Simulation summary

Formula; Symmetry; System; Theory; Remark; Result
amorphous In-Ga-Zn oxide (In:Ga:Zn = 4:1:1); -; "O atom (bonded to 2 In and 1 Ga; 3.46 Å from the defect) at interstitial H (charge +1; as a hydroxyl; nearest metals Zn at 2.5 Å, In at 2.6 Å, Ga at 2.6 Å, In at 2.7 Å and In at 3.0 Å)"; LAK on r2SCAN geometries; "such values missed their lab check; a learned potential made the glass"; ¹⁷O QCC (C_Q) 4.05 MHz
individual copper adatom on a two-monolayer pseudomorphic molybdenum film on Ta(110); -; -; r2SCAN+rVV10; "this method missed its lab check on metal adatoms; the added element's arrangement is assumed"; adatom binding energy relative to the free atom (negative = bound) -3.690 eV
perovskite cell of 8 SrTiO₃ units with 4 of its strontium atoms replaced by calcium; -; one quasi-random supercell, (110)-oriented film, +2% epitaxial strain, P1 symmetry; HSE06 on r2SCAN+rVV10 geometries; "not checked against measurements; for one orientation of the dopants"; calculated energy band gap 3.74 eV
TiTaN2; I41/amd; interstitial Ru, an ordered alloy; RPBE on r2SCAN geometries; not checked against measurements; dissolution energy of Ru, referenced to bulk Ru 7.60 eV
amorphous SiOCN network in which 11% of the atoms are hydrogen (simulation cell Si₄₀O₄₀N₁₈C₁₀H₁₄); -; reaction Si-C + H2O → Si-OH + H-C of one molecule with one Si-C bond, 3-bond average, typical sites; PBE0-D3(BJ) on r2SCAN+rVV10 geometries; "barely checked against measurements; the glass is a bond-switching model; probably about 0.2 eV too low, to judge by coupled cluster on molecules"; "ETS (vs. free gas + empty glass) 1.70 eV; activation energy relative to the molecule's lowest-energy state next to the bond 2.17 eV"
amorphous HfO2 with 6.7 OH per nm²; -; "reaction Hf(NMe2)4 → HfC8H24N4(H)* (in which the surface's O-H bond parts, with what it took from the surface in brackets; Hf(NMe2)4 = tetrakis(dimethylamido)hafnium) at a full inhibitor layer of (diethylamino)trimethylsilane (bound by SiMe3(NEt2) + H* → SiC3H9* + C4H11N; 2.5 per nm²), 1.19 nm² cell, gas at 10 Pa"; transition-state theory on HSE06-D3(BJ)//r2SCAN+rVV10; "not checked against measurements; one patch of a glass that a learned potential made; with estimated vibrations"; "Arrhenius activation energy of the surface reaction starting from the adsorbed state at 250 °C 0.38 eV; log10 of the forward rate constant from the adsorbed state (s⁻¹) at 250 °C 7.4; log10 of forward reaction events per site per second at 250 °C, disregarding the reverse reaction -1.5"
amorphous In-Ga-Zn oxide (In:Ga:Zn = 1:1:2); -; "Zn atom (neighbours O at 1.89, 1.95 and 1.96 Å; nearest metal Ga at 2.77 Å; 1.9 Å from the defect) at an O vacancy (charge +1; the missing O was bonded to 1 In, 1 Ga and 2 Zn; nearest metals Ga at 1.9 Å, Zn at 1.9 Å, In at 2.1 Å, Zn at 2.4 Å and In at 3.3 Å)"; LAK on r2SCAN geometries; "a learned potential made the glass; it may ionize in a larger cell; this form is never the stable one in HSE06"; "s contribution to the local spin moment in the PAW sphere 0.008 electrons; p component of the local spin magnetization in the PAW sphere 0.022 electrons; d-orbital spin population in the atom's PAW sphere 0.018 electrons"
amorphous InZnO_x (In/Zn = 1/3); -; O atom (bonded to 4 Zn at 1.89 to 2.05 Å), pristine structure from quench run 2; r2SCAN with semicore states; "such values missed their lab check; a learned potential made the glass"; ¹⁷O QCC (C_Q) 3.32 MHz
gas-phase oxidative addition MoCp(CO)(NO) + H2 → MoH2Cp(CO)(NO); -; -; transition-state theory with Eckart tunneling on r2SCAN-D4//ωB97X-D3(BJ) (ωB97X-V for some structures); "the same calculation in ωB97M-V missed its lab check on rates; needs a change of spin, so may be far slower; may be far slower at low pressure; the pair may be trapped as a complex; a path in another spin may be far faster"; "log10 of the rate constant in cm³ molecule⁻¹ s⁻¹ (100 °C, quintet path, high-pressure limit) -38.5; log10 of the rate constant in cm³ molecule⁻¹ s⁻¹ (200 °C, quintet path, high-pressure limit) -32.6; log10 of the rate constant in cm³ molecule⁻¹ s⁻¹ (300 °C, quintet path, high-pressure limit) -28.8; log10 of the rate constant in cm³ molecule⁻¹ s⁻¹ (400 °C, quintet path, high-pressure limit) -26.0"
AlN(10-10) surface terminated by one NH₂ per top-layer Al and one H per top-layer N; -; "reaction N-AlMe(OiPr)* + H → N-Al(OiPr)(CH2)* + H2 (hydrogen abstraction by a radical; following N-H* + AlMe2(OiPr) → N-AlMe(OiPr)* + CH4; the grafted Al is bonded to one N and one NH2 of the surface), 0.93 nm² supercell"; ωB97M-V//r2SCAN+rVV10; not checked against measurements; "activation energy from the adsorbed state 0.38 eV; transition-state energy relative to the separated reactants 0.34 eV; energy barrier of the reverse surface reaction, from adsorbed products 0.55 eV"
the reaction HCl* → Cl* + H* on Mo/Si-terminated tetragonal MoSi2(110); -; -; harmonic transition-state theory on optB88-vdW//rev-vdW-DF2; "the same calculation in rev-vdW-DF2 missed its lab check on barriers; the saddle is mainly another motion than the bond's breaking"; "log10(kf/s⁻¹) at 200 °C 12.8; log10(kf/s⁻¹) at 300 °C 12.8; log10(kf/s⁻¹) at 400 °C 12.9; common logarithm of the rate constant of the back reaction in s⁻¹ per site, at 300 °C and unit coverages 1.9; reactive sticking coefficient at 300 °C (log10) 0.0"
4H-SiC; P63mc; Y on Si's site, 4H polytype, quasi-cubic (k) Si site, charge -1, no free-carrier scattering, 1e20 defects/cm³; r2SCAN + T-matrix and Boltzmann transport; "this method missed its lab check on dopants that give free carriers; the defect's scattering is probably a little low"; "300 K lattice thermal conductivity k⊥c 166 W/mK; κL ∥ c at 300 K 142 W/mK"
gas-phase reaction ScEt3 + NH3 → ScEt2(NH2) + C2H6; -; -; transition-state theory on r2SCAN-D4//PBE0-D3(BJ); "not checked against measurements; the reactants first form a complex; the barrier from the reactants' complex may be much higher; at the collision or kT/h limit"; "log10 of the reaction frequency per molecule (s⁻¹) in 100 Pa of co-reactant at 200 °C 7.0; log10 of the reaction frequency per molecule (s⁻¹) in 100 Pa of co-reactant at 300 °C 6.9"
zircon-type hafnium silicate; -; H–vacancy complex (Hᵢ–V_Hf), charge 0, spin 1/2, about C1 symmetry, nucleus: Hf with 8 O at 2.11 to 2.27 Å, 4.17 Å from the atom with the most spin; DD-PBE0 on HSE06 geometries; this charge is never the stable one; atomic spin population (Voronoi partitioning) 0.000 electrons
gas-phase EI fragmentation pathway CHClI₂ + e⁻ → CClI₂ + H⁺ + 2e⁻; -; -; r2SCAN-D4//ωB97X-D3(BJ); -; thermodynamic energy threshold E_thr at 0 K 17.24 eV
gaseous S2Cl2; -; name: disulfur dichloride; binary-encounter-Bethe (BEB) theory on Hartree-Fock orbitals with an ωB97M-V threshold; not checked against measurements; electron energy at the peak of the ionisation cross section 68 eV
amorphous Ta₂O₅ with an areal OH density of 4.7 groups/nm²; -; "reaction O-Hf(C5H5)(NMe2)2* + H2O → O-Hf(C5H5)(NMe2)(OH)* + HNMe2 (co-reactant's ligand exchange; following O-H* + HfCp(NMe2)3 → O-Hf(C5H5)(NMe2)2* + HNMe2; the grafted Hf is bonded to one O of the surface), 1.27 nm² supercell"; transition-state theory on RPBE//r2SCAN+rVV10; "r2SCAN+rVV10 missed its lab check on barriers; a higher saddle may lie on the way; a lower path may exist; one patch of a glass that a learned potential made; the barrier may be largely the molecule's release from another site; the products lie above the transition state"; "log10 of the reaction rate per free site in s⁻¹ from the gas at 1 Torr and 100 °C -4.7; log10 of the reaction rate per free site in s⁻¹ from the gas at 1 Torr and 200 °C -3.4; log10 of the reaction rate per free site in s⁻¹ from the gas at 1 Torr and 300 °C -2.5; log10 of the reaction rate per free site in s⁻¹ from the gas at 1 Torr and 400 °C -1.9"
Hf₀.₅Zr₀.₅O₂:Mn (Pca2₁, 6.25% cation-site substitution, 3.12% of O sites vacant for charge balance); -; no applied stress, random alloy modelled by one Hf₁₅Zr₁₅Mn₂O₆₂ SQS, single-domain, axis convention: 1 the longest axis, 3 parallel to P on the fluorite-referenced branch; LDA; not checked against measurements; "elastic modulus C11 371 GPa; elastic modulus C22 372 GPa; elastic modulus C33 375 GPa; elastic modulus C23 132 GPa; elastic modulus C13 126 GPa; elastic modulus C12 153 GPa"
bare W(110); -; ordered monolayer of the phosphonic acid C10H6F17O3P (R-PO(OH)2 → RPO3H* + ½ H2, R = 1H,1H,2H,2H-perfluorodecyl), 3.54 molecules per nm², 1 per cell; rev-vdW-DF2; not checked against measurements; "energy change per molecule on reaction of the gas with the uncoated surface (negative if energy is released) -3.21 eV; area-normalized reaction energy with respect to the uncoated substrate and the vapor (negative values favorable) -11.4 eV/nm²; bare-surface work function Φ0 5.07 eV"
gas-phase reaction BMe2(CH2tBu) → BMe2 + CH2tBu; -; -; a collision-limit estimate on PBE0-D3(BJ); not checked against measurements; "log10 of the upper-bound first-order rate constant (s⁻¹) in the high-pressure limit at 200 °C -23.6; log10 of the upper-bound first-order rate constant (s⁻¹) in the high-pressure limit at 300 °C -15.9; log10 of the upper-bound first-order rate constant (s⁻¹) in the high-pressure limit at 400 °C -10.5"
pseudomorphic Ni/Pd(100); -; 3 monolayers; r2SCAN+rVV10; "the program warned about an electronic state; the slab's magnetism may be an artefact"; "Φ 4.65 eV; shortest bond from the contact layer to a substrate Pd atom 2.57 Å; Bader charge per atom in the first layer 0.15 e; size of the outermost atomic layer's Hirshfeld spin moment, per atom 0.84 μB; top-layer d-band center, εd − EF -1.50 eV"
Se-substitutional Cl in freestanding ML 1T-PtSe₂; -; -; rev-vdW-DF2; "a lower bound, as the guest's own compounds aren't counted; not checked against measurements"; "neutral dopant formation energy in Pt-rich conditions with Cl₂(g) as the Cl reference -0.11 eV; neutral dopant formation energy in Se-rich conditions with Cl₂(g) as the Cl reference 0.32 eV"
H at an interstitial site in amorphous Ga-Zn oxide (Ga:Zn = 1:2 at. ratio); -; mean value over samples; HISS + transition-state theory with r2SCAN prefactors; "a learned potential made the glass; the activation energy is too high, to judge by measurements"; "common logarithm of the defect's effective diffusion coefficient in cm² s⁻¹, 100 °C, EF = EC, trapping at charge -1 included -23.4; common logarithm of the defect's effective diffusion coefficient in cm² s⁻¹, 200 °C, EF = EC, trapping at charge -1 included -18.7; common logarithm of the defect's effective diffusion coefficient in cm² s⁻¹, 300 °C, EF = EC, trapping at charge -1 included -15.6; common logarithm of the defect's effective diffusion coefficient in cm² s⁻¹, 400 °C, EF = EC, trapping at charge -1 included -13.4"
the gas-phase dissociative ionization e⁻ + LaBr2(NH2) → LaBr2⁺ + NH2 + 2 e⁻; -; -; ωB97M-V//ωB97X-D3(BJ); not checked against measurements; thermodynamic energy threshold E_thr at 0 K 10.24 eV
amorphous Ga2O3; -; "Ga atom (bonded to 5 O; 3.73 Å from the defect) at interstitial H (charge -1; as H on metal; nearest metals Ga at 1.6 Å, Ga at 2.3 Å, Ga at 2.6 Å, Ga at 2.7 Å and Ga at 3.1 Å)"; HSE06 on r2SCAN geometries; "such values missed their lab check; a learned potential made the glass; usually not the lowest form at this charge; includes a lasting rearrangement of the glass"; quadrupole interaction constant C_Q of the ⁷¹Ga nucleus -17.9 MHz
(010)-oriented NiSi (Pnma axes, b shortest) with 0.9 bromine atoms per square nanometer adsorbed on its previously bare surface; -; 1.13 nm² supercell; rev-vdW-DF2//r2SCAN+rVV10; the starting surface has a lower form; "Φ 5.03 eV; work function change upon surface modification 0.16 eV"
monolayer MoS2, after adsorbing 11.5 O per nm²; -; reaction H2O(g) → O(surface) + H2(g), 1.40 nm² cell; r2SCAN+rVV10; "not checked against measurements; a rebuilt layer, which a real surface needn't reach"; avg. reaction energy, zero to current coverage 1.26 eV
two-atom system of uncharged Mo and Bi in free space; -; lowest electronic state found, relative to the separated-atom limit; scalar-relativistic ωB97M-V; "not checked against measurements; lacks spin-orbit coupling, which matters here"; "interaction energy ΔE_int at 1.2 Å 133.6 eV; interaction energy ΔE_int at 1.3 Å 90.31 eV; interaction energy ΔE_int at 1.4 Å 61.42 eV; interaction energy ΔE_int at 1.5 Å 41.84 eV; interaction energy ΔE_int at 1.6 Å 27.78 eV; interaction energy ΔE_int at 1.8 Å 11.26 eV"
pseudomorphic Rh/Pd(111); -; 3 monolayers; r2SCAN+rVV10; "the program warned about an electronic state; the slab's magnetism may be an artefact"; "Φ 5.07 eV; shortest bond from the contact layer to a substrate Pd atom 2.73 Å; Bader charge per atom in the first layer 0.02 e; size of the outermost atomic layer's Hirshfeld spin moment, per atom 0.33 μB; top-layer d-band center, εd − EF -1.82 eV"
clean Ru(0001); -; "reaction C2H3O2* → C2H3O* + O* at a full inhibitor layer of acetic acid (bound by AcOH → C2H3O2* + ½ H2; 7.6 per nm²), surface cell area 1.57 nm²"; rev-vdW-DF2//r2SCAN+rVV10; "r2SCAN+rVV10 missed its lab check on layers' densities and losses; other bonds change too; the products may lie far above their lowest places"; energy change of reaction, with the products still adsorbed 2.01 eV
the gas-phase dissociative ionization e⁻ + CF3CF2CH3 → CF3CF2CH2⁺ (rearranged) + H + 2 e⁻; -; parent molecule: 1,1,1,2,2-pentafluoropropane; B2GP-PLYP-D3(BJ)//ωB97X-D3(BJ); this method's mean absolute error is over its lab check's limit; thermodynamic energy threshold E_thr at 0 K 12.53 eV
a-In–Ga–Zn–O with cation ratio In:Ga:Zn = 2:2:1; -; "O atom (bonded to 2 In, 1 Ga and 1 Zn; 3.00 Å from the defect) at interstitial H (charge +1; as a hydroxyl; nearest metals Ga at 2.3 Å, Zn at 2.6 Å, Ga at 2.9 Å, In at 3.1 Å and Ga at 3.2 Å)"; r2SCAN; "such values missed their lab check; a learned potential made the glass; includes a lasting rearrangement of the glass"; "¹⁷O QCC (C_Q) -2.51 MHz; electric field gradient asymmetry parameter 0.60"